Simulation summary

Compound  Space group  Case  Method  Remark  Result
Co₂Ni₃Te  P6₃/m  -  DFT-r2SCAN  -  cell volume per atom 14 Å^3/atom
Ag₂Hg₄Ni₃F₃₀  R3̄  -  r2SCAN+rVV10  -  net magnetization 0.0 μ_B/atom
Ta₇Rh₂₄Pt₉  P6̄m2  -  DFT-r2SCAN  the magnetic order is undecided  maximum atomic magnetic moment μ_max 0.29 Bohr magnetons; saturation magnetic polarisation Js 0.03 T; magnitude of the spin polarization at the Fermi level 2 %; energy change from FM to the most stable non-FM ordering 0.0 meV per magnetic atom
La₂BC (0 0 1) surface  C2/m  -  DFT-r2SCAN  -  γ_surf 0.4 J/m2
CaBe₂P₂  P3̄m1  -  the study of doping limits (r2SCAN+rVV10, against HSE06's band edges)  -  p-type dopability limit above the valence band edge -0.85 eV; n-type doping limit (E_CBM − EF) -0.31 eV
CaW₄Ru₄₅Os₆  P6̄m2  -  DFT-r2SCAN  -  bulk elastic modulus 327 GPa
Sr₂MnCu₂N  Cmmm  -  DFT-r2SCAN  -  formation enthalpy -0.3 eV/atom
Ca2CdO3  C2/c  La on Ca's site  a hydrogen-like model (on r2SCAN's band mass)  a hydrogen-like estimate  depth of the deepest CTL from the closest band edge (HSE06 hybrid functional) 0.02 eV; HSE06 lanthanum donor ionization energy 0.02 eV
Y₃Ir₄Pb₂  I4/mmm  -  DFT-r2SCAN  -  ρ_calc 12.49 g/cm³; energy relative to competing phases 258 meV/atom; atomization energy per atom 5.66 eV/atom; density of states at the Fermi level 0.52 per eV per atom
δ′-LiAl₃  -  -  DFT-r2SCAN  -  formation enthalpy -0.1 eV/atom
Cd2ZnSe3  Pnma  Na on Cd's site  the study of a defect (r2SCAN+rVV10, against HSE06's band edges, with one trapped carrier's self-interaction removed)  -  dopant E_form (mid-gap Fermi level) 0.42 eV
La₃BN₃  P4/mmm  -  DFT-PBEsol  -  ρ_calc 6.98 g/cm³; energy relative to competing phases 67 meV/atom; density of states at the Fermi level 0.36 per eV per atom
CaGd₃Y₄N₈  I4/mmm  -  DFT-r2SCAN  -  cell volume per atom 15 Å^3/atom
Ca₃SnTe₅ (0 0 1) surface  I4̄m2  -  DFT-r2SCAN  -  γ_surf 0.1 J/m2
CaY₃Si₄  Pmmn  -  DFT-r2SCAN  -  bulk elastic modulus 81 GPa
Li₃Cu₂AlSi₂S₈  P2₁  -  DFT-HSE06  -  net magnetization 0.0 μ_B/atom